crystal	space group	system	theory	remark	result
a 3-atom Ni cluster on graphene	-	lowest form found, unreacted with the surface	r²SCAN+rVV10	this method missed its lab check	binding energy per atom against isolated adatoms (positive if bound) 1.06 eV; energy to detach one atom as an isolated adatom 1.83 eV; energy per atom relative to the bulk metal 2.60 eV; binding energy per atom against free atoms (positive if bound) 2.25 eV
dangling bond of N3≡Si• type near the Si3N4 interface with both polar faces of GaN	-	5.1 Å into the amorphous Si3N4 from interface 2, the N face, (000-1), of GaN against Si3N4, total charge 0, reaction: Si• + H2 → Si-H + H	r2SCAN	one path at one site in one model; not checked against measurements	energy of the initial state relative to the neutral dangling bond alone and H2 in the gas 0.36 eV; energy of the transition state relative to the neutral dangling bond alone and H2 in the gas 0.77 eV; energy of the final state relative to the neutral dangling bond alone and H2 in the gas 0.65 eV; reaction energy from separated reactants to separated products 0.65 eV
abstraction NbI5(g) + CH3(g) → NbI4(g) + CH3I(g)	-	-	ωB97X-D3(BJ)	-	Nb-I distance (reacting bond in the first reactant) 2.60 Å; Nb-I Mayer bond order (reacting bond in the first reactant) 1.27; Hirshfeld charge on the Nb in the first reactant 0.46 e
a parallel bilayer of BN in Ab Bc stacking	-	under a vertical pressure of 1 GPa, sites lettered from the bottom, anions in capitals	HSE06 on r²SCAN+rVV10 geometries	not checked against measurements; the conduction edge is a shallow state that may depend on the vacuum's width	conduction band minimum relative to the vacuum above (at Γ) -0.732 eV; share of the conduction band minimum on layer 1 from the bottom 41 %; share of the conduction band minimum on layer 2 from the bottom 59 %
bare (10-10)-oriented AlN substrate	-	etch step CH2F2(g) → CH2 (on 1 N) + 2 F (each on 1 Al) (CH2F2 breaking its C-F bond), 0.93 nm² cell	HSE06-D3(BJ)//r²SCAN+rVV10	not checked against measurements	adsorption energy before reaction (negative if bound) -0.87 eV; reaction energy (from the separated reactants to the product) -5.48 eV
gaseous SbH2(OMe)⁺	-	doublet, cation of: dihydrido(methoxo)antimony	ωB97X-D3(BJ)	-	Sb-H distance (center to ligand) 1.690 Å; Sb-O distance 1.891 Å; H-Sb-H angle 109 degrees; smallest H-Sb-O angle 100 degrees; largest H-Sb-O angle 105 degrees
disilicon dinitride oxide	Cmc21, orthorhombic	(V_O + B_Si) complex, charge -1, atom: B with 3 N at 1.49 to 1.50 Å, part of the defect	PBEsol ΔSCF on r²SCAN geometries	such values missed their lab check, which had only other elements	core-level B 1s binding-energy shift (relative to B on Si's site at charge -1) -0.52 eV
surface reaction CH3N(CH3)CH2CHCH2_ads → N(CH3)2_ads + CH2CHCH2_ads at the Al-terminated (001) surface of θ-CuAl2	-	-	harmonic transition-state theory on r²SCAN+rVV10//rev-vdW-DF2	the same calculation in rev-vdW-DF2 missed its lab check on barriers	log10 of the forward rate constant in s⁻¹ (200 °C) 3.7; log10 of the forward rate constant in s⁻¹ (300 °C) 5.5; log10 of the forward rate constant in s⁻¹ (400 °C) 6.8; log10 of the backward rate constant in s⁻¹ (300 °C, per site at unit coverages) -3.3; log10 of the reaction probability per collision from the gas (300 °C) 0.0
unimolecular gas-phase decomposition of the rearranged SiBrI3 monocation to SiI3 + Br⁺	-	-	ωB97M-V//ωB97X-D3(BJ)	not checked against measurements	dissociation energy at 0 K 6.03 eV
amorphous In-Ga-Zn-O (In:Ga:Zn = 3:1:1)	-	Ga atom (bonded to 4 O; 3.16 Å from the defect) at interstitial H (charge +1; as a hydroxyl; nearest metals In at 2.6 Å, Zn at 2.7 Å, In at 2.7 Å, Ga at 2.7 Å and In at 2.8 Å)	r2SCAN	such values missed their lab check; a learned potential made the glass	quadrupole coupling C_Q of ⁷¹Ga 17.9 MHz; field-gradient asymmetry η 0.65
bare, unpassivated (0001) surface of the α polymorph of Al2O3	-	surface Al atom (bonded to 3 O, and to C of the adsorbate; 0.3 Å above the adsorbate-free surface's top heavy atom) beside intact adsorbed benzene, coverage 0.73 per nm²	PBEsol ΔSCF on r²SCAN+rVV10 geometries	its calibration, in a metal, may not carry over	core-level Al 2p3/2 binding energy (from the vacuum level of the adsorbate-free surface, calibrated to one measured line) 78.45 eV
the reaction Ta((CH3)3CN)(N(CH3)2)3* → Ta((CH3)3CN)(N(CH3)2)2* + N(CH3)2* on Si-terminated TaSi2(10-12)	-	-	RPBE//rev-vdW-DF2	the reactant is unbound in this method, so this means little	activation barrier from the adsorbed reactant 0.73 eV